First-principles data

Crystal  Case  Method  Remark  Result
2H-MoSe2 (P63/mmc) with Ta on 4.17% of the Mo sites (6.7×10²⁰ cm⁻³)  bulk layered crystal, periodic array of neutral dopants, at the undoped r2SCAN+rVV10 lattice, no spin-orbit coupling  LAK on r²SCAN+rVV10 geometries  the same calculation in HSE06 missed its lab check  calculated change in the band gap on doping (between the host-like band edges) -0.033 eV
hydrogenated amorphous silicon carbide (SiC:H) with 42% H (modelled as Si40C44H60)  reaction Si-CH3 + H2 → Si-H + CH4 of one molecule with one Si-CH3 bond, at one 1.88 Å bond picked as typical, with the attacked Si bonded to 4 C, and the leaving C to 3 H and 1 Si at angles of 109°, 112° and 113° to the bond  transition-state theory on r²SCAN+rVV10  not checked against measurements; the glass is a bond-switching model; other bonds change too; no tunnelling or back reaction  log10 of the prefactor in s⁻¹ (including the zero-point term, 25 °C) 11.8; log10 of the rate constant in s⁻¹ (once the molecule is beside the bond, 400 °C) -8.7; log10 of the rate per bond in s⁻¹ (in equilibrium with the gas at 1 bar, 400 °C) -15.7; log10 of the prefactor in s⁻¹ (including the zero-point term, 400 °C) 11.7; log10 of the rate constant in s⁻¹ (once the molecule is beside the bond, 900 °C) -0.2; log10 of the rate per bond in s⁻¹ (in equilibrium with the gas at 1 bar, 900 °C) -6.2
otherwise H-terminated 4H-SiC(0001) with bilayer steps  reaction CH3* → CH2* + H* (decomposition of an adsorbed fragment; the group's H moves to a surface C atom that is two bonds from its site) at two neighbouring atoms of a step's edge (C-CH3 and bare C), cell cross-section 2.62 nm² parallel to the surface  ωB97M-V//r²SCAN+rVV10  not checked against measurements  reaction energy -0.31 eV
(001)-oriented polar orthorhombic Hf0.5Zr0.5O2 (space group Pca2_1) between short-circuited (110)-oriented tungsten electrodes  10 cation planes thick, ordered alloy, bcc W strained to fit the film, abrupt single-domain model, polarization counted from cubic fluorite, at the interface that the polarization points away from  r²SCAN+rVV10  not checked against measurements  areal density of contacts from the film's O to the electrode's W 18.9 per nm²; shortest length of contacts from the film's O to the electrode's W 2.06 Å; mean length of contacts from the film's O to the electrode's W 2.17 Å; areal density of contacts from the film's Zr to the electrode's W 13.9 per nm²; shortest length of contacts from the film's Zr to the electrode's W 2.94 Å; mean length of contacts from the film's Zr to the electrode's W 3.41 Å
aqueous cleavage of the Si-O bond of Si(OPO(OH)2)(OSiH3)2-OSiH3 (a cluster model of SiO2) by HF2⁻  with 3 extra explicit water molecules and 1 M etchant, via an associative route  LC-ωPBE-D3(BJ)/SMD//B3LYP-D4  this method missed its lab check; the change with temperature is unreliable  log10 of the Eyring rate per bond in s⁻¹ (80 °C, 1 mol/L of etchant) 7.9
H-passivated Si(100)-(2×1), each dimer atom bonded to one H  reaction Si-H* + AlEt3 → Si-AlEt2* + C2H6 (ligand exchange on a hydrogen-ended surface), cell cross-section 1.18 nm² parallel to the surface  ωB97M-V//r²SCAN+rVV10 with a CCSD(T) cluster correction  not checked against measurements  adsorption energy before reaction (negative if bound) -0.77 eV; reaction energy (from the separated reactants to the separated products) -0.97 eV; reaction energy (from the separated reactants to the adsorbed products, before desorption) -1.25 eV; desorption energy of the gaseous product 0.27 eV
SiI4 adsorbed on Co/Si-terminated CoSi(100)  -  rev-vdW-DF2  an adsorbate has partly split  shortest bond from adsorbate I to surface Co 2.55 Å; shortest bond from adsorbate Si to surface Si 2.44 Å; longest I-Si bond length within the adsorbate 2.97 Å
Y,Ga-codoped t-Hf0.5Zr0.5O2 (P42/nmc) with 3.12% Y and 3.12% Ga on the cation sublattice and 1.56% of O sites vacant for charge compensation  stress-free, Hf15Zr15YGaO63 SQS supercell, one configuration  DFT (LDA)  not checked against measurements  shortest edge of the pseudocubic cell 5.021 Å; middle edge of the pseudocubic cell 5.025 Å; longest edge of the pseudocubic cell 5.098 Å